aluminum-doped 4H-SiC with a doping concentration of 10^19.2 cm⁻³, annealed at 1200 °C after growth at 1600 °C, an anion share of 1 and a hydrogen pressure of 10^−1 bar / HSE06 defect energies in mass action (remark: hydrogen from H2 or its compound with the anion, whichever gives it the lower chemical potential) / log10 of the holes per cm³ 18.01 / log10 of the compensating charge per cm³ 14.95 / supersaturation -0.184 eV
Ge, doped with 10^19 cm⁻³ Ga, grown at 1200 °C / our DFT code (r2SCAN) / log10 of the holes per cm³ 19.01 / acceptor level 0.00847 eV / supersaturation -1.30 eV
ZnTe, doped with 10^20.65 cm⁻³ Li and 10^20.6 cm⁻³ Al, grown at 1000 °C with anion share 1 and 10^−1 bar of hydrogen, annealed at 500 °C / VASP (PBEsol with hybrid band edges) / log10 of the holes per cm³ 18.29 / log10 of the solubility per cm³ 21.17 / supersaturation -0.156 eV